We ran rev-vdW-DF2 on a sheet of SnGeSSe in P21/m (2 layers) and found that its ionization potential (IP) is 4.9 eV.
When La$_2$Pt$_4$PdGa$_3$ in C222 is calculated with HSE12, the average DOS within approximately ±0.4 eV of the Fermi level is 0.336 states/eV per atom.
When bulk ZnSe0.5Te0.5 (alloy, F-43m) is measured, the band gap is 2.12 eV. We ran SOGGA on a (110)-oriented surface of ordered ZnSe$_{0.5}$Te$_{0.5}$ in I-42d (18.6 Å thin film) and found that its calculated energy band gap is 1.4 eV.
When Co3PtNi3 in P63/m is calculated with HSE, the average DOS within approximately ±0.4 eV of the Fermi level is 0.373 states/eV per atom, the spin polarisation in the vicinity of the Fermi level is -39.27 % and the largest local spin magnetic moment μ$_{spin}$ is 2.235 Bohr magnetons.
When a (100)-oriented surface of HfAgZn in P4/nmm (7.8 Å thin film) is calculated with MS0, the electron work function is 3.8 eV.
We ran GGA-PBEsol on La$_3$Pd$_2$Sn$_4$ in C2/m and found that its softest optical mode frequency at q = 0 (negative if unstable) is 35.09 cm-1.
We ran HSEsol on a (11-20)-oriented surface of Sc$_2$Te$_3$ in R-3 (10.6 Å thin film) and found that its calculated energy band gap is 1.3 eV.
When Pu-site Hf in PuRuB$_4$ in Cmmm (sublattice concentration 1/4) is calculated with DFT-LDA (remark: not the ground state; doubtful: it includes the strain energy of another functional's geometry), the substitution energy is -0.3 eV.
When the neutral Cs vacancy (next to 2 Br and 4 Cl) in ordered CsCl$_{0.75}$Br$_{0.25}$ in Pm-3m (32 atoms per supercell) is calculated with mTASK (remark: doubtful), the total spin moment per cell is 0.998 Bohr magnetons.
When the (100) surface of Ba2SrAg in Pnma (8.5 Å film) is calculated with HSE (remark: doubtful: it includes the strain energy of another functional's geometry), the E$_{surf}$ is 0.4 J m⁻².
We ran r²SCAN on Y6CoBr10 in P-1 and found that its largest local spin magnetic moment μ$_{spin}$ is 0.368 Bohr magnetons.
We ran GGA-PBEsol on a (10-10)-oriented surface of La$_3$Pt$_2$NiIn$_3$ in P-62m (19.7 Å thin film) and found that its calculated energy band gap is 0.0 eV.
We ran HISS on the Ba₂AuN(112̄0) surface in R3m, No. 160 (4.0 Å film) and found that its ionization potential (IP) is 3.3 eV.
We ran HSE on the (100) surface of Y6BS5 in C2/m (9.4 Å film) and found that its electron work function is 3.3 eV.
When a neutral Pt-on-Sn antisite in LuPtSn in P31m (27-atom supercell, elemental reference states) is calculated with SOGGA11 (remark: doubtful: it includes the strain energy of another functional's geometry), the formation energy is 0.4 eV.
When ZrSnS4 in P21 is calculated with GGA-PBEsol, the incompressibility is 78 GPa.
When Fe$_3$Pt$_2$Ni in P4/mmm is calculated with EAM (force field), the volume per atom is 12 A^3/atom.
We ran r²SCAN on Co3Zn2Ge2 in R-3m and found that its average DOS within approximately ±0.2 eV of the Fermi level is 0.631 states/eV per atom.
We ran AK13 on Mg$_5$BeS$_3$Te$_3$ in Cm and found that its lowest photon energy hν with α ≥ 10 μm⁻¹ is 4.919 eV, its R(589 nm) is 12.52 %, its refractive index n (λ = 589 nm) is 2.095, its extinction coefficient κ (λ = 589 nm) is 0.000, its refractive index n (λ = 193 nm) is 2.793 and its extinction coefficient κ (λ = 193 nm) is 1.720.
When Hf-site Ta in Sc$_4$HfN$_4$ in I4/m (sublattice concentration 1/4) is calculated with DFT-LDA, the average DOS within approximately ±0.4 eV of the Fermi level is 0.350 states/eV per atom.
We ran DFT-LDA on a (100) film of Ag4Al3 (about 11 Å thick ({211} on the underlying cubic axes), with Hg for the outermost Ag) and found that its calculated energy band gap is 0.0 eV.
We ran DFT-LDA on Al-site Ge (next to 9 Al and 3 Cr) in gamma2-Cr$_5$Al$_8$ (sublattice concentration 1/16) and found that its average DOS within approximately ±0.4 eV of the Fermi level is 0.971 states/eV per atom, its spin polarisation in the vicinity of the Fermi level is -3.25 %, its total spin moment per cell is 6.225 Bohr magnetons and its largest local spin magnetic moment μ$_{spin}$ is 1.213 Bohr magnetons.
When the (100) surface of MgGa2GeN4 in I-42m (9.2 Å film) is calculated with r²SCAN, the EA is 5.8 eV.
We ran r²SCAN on the (0001) surface of 9R Li in R-3m (22.3 Å film) and found that its average DOS within approximately ±0.2 eV of the Fermi level is 0.476 states/eV per atom.
When a (100)-oriented film of Sr$_4$Sb$_2$N (with a thickness of about 10 Å, orientation given in the ordered crystal's own axes) is calculated with AM05 (remark: doubtful), the electron work function is 2.9 eV.
When Bi$_4$Fe$_8$SO$_{17}$ in Pm is calculated with HSE (remark: not the ground state), the calculated largest energy gap near the Fermi level is 2.210 eV, the calculated energy gap between occupied and unoccupied states is 2.210 eV and the largest local spin magnetic moment μ$_{spin}$ is 4.239 Bohr magnetons.
When a sheet of HfS2Cl2 is calculated with HSE03, the EA is 4.1 eV.
We ran HSE on Ta-site Nb (site 2 of 4) in Ta$_4$WTiC$_6$ in P3m1 (sublattice concentration 1/16) (remark: doubtful: the cells may differ in a second way, such as a distortion that only some of them made, so their differences needn't come from the stated change) and found that its average DOS within approximately ±0.4 eV of the Fermi level is 0.247 states/eV per atom.
When CuAl$_2$O$_4$ in Fd-3m is calculated with GGA-PBEsol, the average DOS within approximately ±0.4 eV of the Fermi level is 0.481 states/eV per atom, the spin polarisation in the vicinity of the Fermi level is -71.90 % and the largest local spin magnetic moment μ$_{spin}$ is 0.628 Bohr magnetons.
We ran HSE on a (10-10)-oriented surface of ReO$_3$ in P6/mmm (6.2 Å thin film) and found that its average DOS within approximately ±0.2 eV of the Fermi level is 0.167 states/eV per atom.
When a (001)-oriented surface of Sc$_2$IrO$_6$ in P4$_2$/mnm (4.7 Å thin film) is calculated with HSE, the electron work function is 3.8 eV.
We ran rVV10 on Be substituting for As in Sb2AsS2 in C2/m (1 in 6) and found that its average DOS within approximately ±0.4 eV of the Fermi level is 0.234 states/eV per atom.